First-principles data

a-GaZnO (Ga:Zn = 5:1), O atom (bonded to 3 Ga; 2.11 Å from the defect) at interstitial H (charge +1; as a hydroxyl; nearest metals Ga at 2.4 Å, Zn at 2.4 Å, Ga at 2.6 Å, Ga at 3.1 Å and Ga at 3.2 Å) / LAK on r2SCAN geometries (remark: such values missed their lab check; a learned potential made the glass) / quadrupole coupling C_Q of ¹⁷O: 4.98 MHz
amorphous InGaZnO4 quenched at 270 K/ps, O atom (bonded to 1 In and 2 Ga; 3.70 Å from the defect) at an O vacancy (charge +2; the missing O was bonded to 3 In; nearest metals In at 2.3 Å, In at 2.5 Å, In at 2.7 Å, In at 3.2 Å and Ga at 3.5 Å) / HSE06 on r2SCAN geometries (remark: such values missed their lab check; a learned potential made the glass) / quadrupole coupling C_Q of ¹⁷O: 5.43 MHz